1. MgZn₂O₃ [Imm2], biaxially strained by +0.8% in the (001) plane: DFT-PBEsol longest Mg bond length in the first coordination shell 1.973 Å
2. HT-clinoenstatite MgSiO₃, biaxially strained by -1.5% in the (001) plane: DFT (r2SCAN) longest Mg bond length in the first coordination shell 2.274 Å, (001) out-of-plane strain 1.146 %